- surface reaction TiCl₄(ads) + AlH₂(ads) → AlH₂Cl(ads) + TiCl₃(ads) on Al-terminated Al₃Ti(110): optB88-vdW//rev-vdW-DF2 (remark: the same calculation in rev-vdW-DF2 missed its lab check) transition-state energy relative to the separately adsorbed reactants 0.38 eV
- reaction Ir(EtCp)* + H* → Ir* + EtCpH* on Ir(211), EtCpH: 1-ethylcyclopentadiene: optB88-vdW//rev-vdW-DF2 (remark: the same calculation in rev-vdW-DF2 missed its lab check; the saddle is only one stage's, and another may be higher; DFT didn't follow the whole path) transition-state energy relative to the separately adsorbed reactants 1.49 eV